Calculated properties

With DFT (PBEsol), we obtain for ordered In0.75Ga0.25As0.5Sb0.5 in P3m1, no. 156 a unit-cell edge length a of 4.378 Å and a lattice parameter c of 14.45 Å.

With DFT (r2SCAN), we obtain for β-Ge3N4(0001) in P6_3/m, no. 176 (t_film = 7.7 Å) an E_vac − E_VBM of 6.19 eV.

With DFT (PBE), we obtain for a neutral Cu antisite on the Al site (next to 11 Al and 1 Cu) in CuAl7 in Cmmm, no. 65 (calculated in a cell of 32 atoms) an average displacement of first-nearest-neighbor atoms away from the defect site of -0.050 Å and a maximum host-atom displacement of 0.155 Å.

With DFT (PBE), we obtain for Cs substituting for Ba in Ba2NaOsO6 in Fm-3m (1 in 8) (remark: doubtful) a mean density of states in a window of roughly ±0.4 eV centred on E_F of 0.343 states/eV per atom and a total spin moment per cell of 0.000 Bohr magnetons.

Calculations on ScInO3 in R-3 with MACE-MPA-0+D3(BJ) (machine-learned potential) yield a G_VRH of 71.61 GPa, a modulus of elasticity (Hill average) of 188.1 GPa, a C11 of 281.1 GPa, a C12 of 141.8 GPa, a C13 of 111.2 GPa and a C33 of 234.5 GPa.

With PET-OMAD-S (machine-learned potential), we obtain for In2AlAs3(100) in I-4m2, no. 119 (t_film = 8.4 Å) a surface formation energy of 0.59 J/m2.

Calculations on the (100) surface of CuBiOTe in P4/nmm (10.0 Å film) with DFT (r2SCAN) yield a calculated direct gap E_g,dir of 0.156 eV.

Calculations on Sn2Si5Ge7 in Cm, no. 8 with DFT (r2SCAN) yield a unit-cell edge length a of 6.984 Å, a cell parameter along the b axis of 12.09 Å and a lattice parameter c of 23.27 Å.

With HSE06@PBE, we obtain for Si substituting for N in a sheet of BN (1 in 16) (remark: doubtful) an E_vac − E_VBM of 6.04 eV.

With DFT (PBE), we obtain for MnP-type MoAs(010) (t_film = 10.1 Å) an electron work function of 4.35 eV.

With PET-OMat-S+D3(BJ) (machine-learned potential), we obtain for Sc2InAl3N6 in P31m, no. 157 (remark: without LO-TO splitting) a highest-frequency Γ mode without LO–TO splitting of 705 1/cm.

Calculations on a (100) thin film of CoNi3Si4 (ca. 8 Å thick, in the ordered crystal's own setting) with DFT (PBE) yield an electron work function of 5.02 eV.